Simulation summary

Ga2Mg5Sn2 in Cmce, no. 64 by r²SCAN => real part of the relative permittivity at 633 nm -22, imaginary permittivity ε″ at 633 nm 24
Rh6IrCu in C2/m by r²SCAN => real part of the relative permittivity at 633 nm -36, imaginary permittivity ε″ at 633 nm 32
AsSc2Sn in Cmcm, no. 63 by r²SCAN => real part of the relative permittivity at 633 nm 9.4, imaginary permittivity ε″ at 633 nm 16
Ga6Ni3Y2 in P-62m, no. 189 by r²SCAN => real part of the relative permittivity at 633 nm -5.0, imaginary permittivity ε″ at 633 nm 12
Cu3NiSc2 in R-3m, no. 166 by r²SCAN => real part of the relative permittivity at 633 nm -5.2, imaginary permittivity ε″ at 633 nm 16
Ag2AlZn3 in C2/c, no. 15 by r²SCAN => real part of the relative permittivity at 633 nm -27, imaginary permittivity ε″ at 633 nm 19
Au10Ca4In3 in Cmce, no. 64 by r²SCAN => real part of the relative permittivity at 633 nm -17, imaginary permittivity ε″ at 633 nm 17
SrCa2Zn2Ga2 in R-3m by r²SCAN => real part of the relative permittivity at 633 nm -7.8, imaginary permittivity ε″ at 633 nm 25